Formula; Space group; System; Functional; Computed band gap [eV]
rhombohedral C5Mo2Si3; R3m; +2% biaxial strain in the (0001) plane, other dimensions held; HSE06; 0.00